At the r2SCAN+rVV10 level, Ta2TeSe2 (space group C2/m) shows a formation energy of -0.69 eV/atom.
At the r2SCAN+U level, SnCrBa2O6 (space group No. 139) shows a formation energy of -2.53 eV/atom.
According to r2SCAN, Zn4Au2Y3 (space group No. 12) has a formation energy of -0.63 eV/atom.
According to r2SCAN, BaSrIn6 (space group P-6m2) has a formation energy of -0.45 eV/atom.
At the r2SCAN+rVV10 level, PuBeKSe3 (space group No. 11) shows a formation energy of -1.46 eV/atom.
At the r2SCAN level, Ti4NSe5 (space group No. 12) shows a formation energy of -1.34 eV/atom.
At the r2SCAN+rVV10 level, CrK2As2 (space group No. 72) shows a formation energy of -0.47 eV/atom.
At the r2SCAN level, NiMnSb6 (space group No. 12) shows a formation energy of -0.10 eV/atom.